{"formula": "Y₃Ni₂Ag", "sg": "P4/mmm, tetragonal", "xc": "TASK", "density of states within about 0.2 eV of the Fermi level [states/eV per atom]": 0.651}
{"formula": "Mn₆Mo₂W", "sg": "Fmmm, orthorhombic", "xc": "r2SCAN", "remark": "doubtful", "density of states within about 0.4 eV of the Fermi level [states/eV per atom]": 0.844, "spin polarisation near the Fermi level [%]": -35.98, "highest zone-centre vibration of the computed cell [cm⁻¹]": 279.3, "largest spin moment on one atom [μB]": 3.236}
{"formula": "BiSbGeO₅", "sg": "Cm, monoclinic", "xc": "PBEsol", "remark": "doubtful", "mean electron mass [m_e]": 0.53}
{"formula": "Ag2BiGaSe4", "sg": "I-4", "xc": "r2SCAN", "remark": "without LO-TO splitting", "top optical phonon [cm-1]": 223}
{"formula": "Ba2SH2", "sg": "P-3m1", "xc": "LDA", "energy of formation [eV/atom]": -1.24}
{"formula": "In₃P₂Sb", "sg": "P4̄m2, tetragonal", "xc": "r2SCANh", "computed smallest direct gap [eV]": 0.721}
{"formula": "KLu₂NbO₆", "sg": "R3, rhombohedral", "xc": "MACE-MPA-0 (machine-learned potential)", "elastic constant C44 [GPa]": 47.59, "Poisson's ratio (Hill average)": 0.301, "longitudinal speed of sound in a polycrystal [km/s]": 5.341, "transverse speed of sound in a polycrystal [km/s]": 2.850, "elastic Debye temperature [K]": 390.0}
{"formula": "LiCu₂SbS₄", "sg": "I4̄2m, tetragonal", "xc": "r2SCAN+D4", "energy of formation [eV/atom]": -0.59}